First-principles data

Q: What does PET-MAD-S 1.6 (machine-learned potential) give for V8Cd intermetallic (No. 139) (remark: without LO-TO splitting)?
A: The highest-frequency Γ mode without LO–TO splitting is 304 1/cm.

Q: What does PET-OMAD-S (machine-learned potential) give for Li2Sn3GeTe6 (C2/m) (remark: without LO-TO splitting)?
A: The highest-frequency Γ mode without LO–TO splitting is 253 1/cm.